Simulation summary

CrRu<sub>2</sub> [#194] | r2SCAN meta-GGA (remark: doubtful: it includes the strain energy of another functional's geometry) | ΔE<sub>f</sub>: 0.17 eV per atom
Ni<sub>5</sub>Ge [#67] | BEEF-vdW (remark: doubtful: it includes the strain energy of another functional's geometry) | ΔE<sub>f</sub>: -0.14 eV per atom